{"formula": "AgNbO(SeO₃)₂", "sg": "#63", "xc": "HSE06+D3", "net moment [μB/atom]": 0.00}
{"formula": "LaPdBi₂", "sg": "#129", "case": "(0 0 1) face", "xc": "learned potential, on a structure that it relaxed and DFT didn't", "adsorption energy of C by a learned potential, which relaxed the structure [eV]": 3.90, "adsorption energy of CH3 by a learned potential, which relaxed the structure [eV]": 0.84, "adsorption energy of C less that of CH3 by a learned potential, which relaxed the structure [eV]": 3.06}
{"formula": "H|Ge1Si2|Cl at −1% strain with 5×10¹² holes per cm²", "xc": "Our DFT code (LDA, rigid bands)", "Stark shift of the gap [meV]": 58, "capacitance-equivalent thickness [nm]": 1.81}
{"formula": "La₃RuIn", "sg": "#221", "xc": "DFT (r2SCAN)", "net moment [μB/atom]": 0.00}
{"formula": "20-µm-thick zinc-blende GaN drift layer with a doping concentration of 2×10¹⁵ cm⁻³", "xc": "Quantum ESPRESSO (PBE)", "breakdown voltage [V]": 1440, "log10 of the tunnelling current at breakdown [A/cm²]": -6.30, "electrons' drift velocity at breakdown [10⁷ cm/s]": 1.38, "holes' ionisation threshold [eV]": 2.80}
{"formula": "CaNi₄Al₂", "sg": "#136", "xc": "DFT (r2SCAN)", "energy of formation [eV/atom]": -0.32}
{"formula": "Nb₄N₅", "sg": "#87", "xc": "r2SCAN, with faces that PET-OMat relaxed and DFT didn't", "formation energy of a 5 nm particle, from slabs that a learned potential alone relaxed [eV per atom]": -1.119}
{"formula": "Pr3PtP2", "sg": "Cmcm", "case": "(010) surface", "xc": "RPBE", "adsorption energy of H by RPBE [eV]": -0.38, "adsorption energy of CH3 by RPBE [eV]": 0.81, "adsorption energy of H less that of CH3 by RPBE [eV]": -1.19}
{"formula": "Ni₂Th₂CmN₅", "sg": "#71", "xc": "DFT (r2SCAN)", "largest atomic moment [μB]": 6.49, "lead of parallel spins over the best other order [meV per magnetic atom]": 35}
{"formula": "CaAuSn", "sg": "F-43m", "xc": "DFT (r2SCAN)", "net moment [μB/atom]": 0.00}
{"formula": "Y₂Zr₃C₄", "sg": "#164", "xc": "DFT (r2SCAN)", "calculated band gap [eV]": 0.00}
{"formula": "Rh₃Au/Re/Ir(111) heterostructure subjected to −1.5% strain at T = 110 °C", "xc": "RPBE", "lowest exchange energy with the second layer [eV]": 0.96}